Computed values

Compound, Space group, System, Functional, Remark, Result
ordered Sc0.25Al0.75N, No. 8, H_i defect, DFT-r2SCAN, -, binding energy of one added H atom -2.35 eV; volume that one added H atom takes up 3.3 Å³; change of the cell's net moment with one H atom added 1 μB
FeMn3Si4, No. 146, H_i defect, DFT-r2SCAN, -, binding energy of one added H atom -0.64 eV; volume that one added H atom takes up 1.4 Å³; change of the cell's net moment with one H atom added -0.66 μB; net moment lost on adding one H atom 0.66 μB
Mg7FeSi4O16, P-1, interstitial H, r²SCAN+U, -, binding energy of one added H atom -2.40 eV; volume that one added H atom takes up 3.4 Å³; change of the cell's net moment with one H atom added 1 μB
Pd2SrAs2, No. 139, H_i defect, DFT-r2SCAN, -, binding energy of one added H atom -0.22 eV; volume that one added H atom takes up 2.6 Å³; change of the cell's net moment with one H atom added 0.00 μB
Fe7N2, C2221, interstitial H, DFT-r2SCAN, -, binding energy of one added H atom -0.19 eV; volume that one added H atom takes up 1.6 Å³; change of the cell's net moment with one H atom added 0.06 μB; net moment lost on adding one H atom -0.06 μB
Sc4ZrN4, R-3m, interstitial H, DFT-r2SCAN, -, binding energy of one added H atom 0.70 eV; volume that one added H atom takes up 0.9 Å³; change of the cell's net moment with one H atom added 0.00 μB
ordered ScSb0.25As0.75, No. 221, H_i defect, r²SCAN+rVV10, -, binding energy of one added H atom -0.93 eV; volume that one added H atom takes up 1.5 Å³; change of the cell's net moment with one H atom added 0.00 μB
ReV2, No. 139, H_i defect, DFT-r2SCAN, in a cell of 12 atoms, binding energy of one added H atom 0.09 eV; volume that one added H atom takes up 2.6 Å³
Mo2MgO4, No. 227, H_i defect, r²SCAN+U, -, binding energy of one added H atom -2.37 eV; volume that one added H atom takes up 1.8 Å³; change of the cell's net moment with one H atom added 1 μB
MgLi6Te4, No. 137, H_i defect, DFT-r2SCAN, -, binding energy of one added H atom -1.87 eV; volume that one added H atom takes up 5.4 Å³; change of the cell's net moment with one H atom added 1 μB
Sc4Sb3Te, No. 65, H_i defect, r²SCAN+rVV10, -, binding energy of one added H atom -0.77 eV; volume that one added H atom takes up 4.4 Å³; change of the cell's net moment with one H atom added 0.00 μB
Al3AgLa, No. 107, H_i defect, DFT-r2SCAN, -, binding energy of one added H atom -0.20 eV; volume that one added H atom takes up 1.8 Å³; change of the cell's net moment with one H atom added 0.00 μB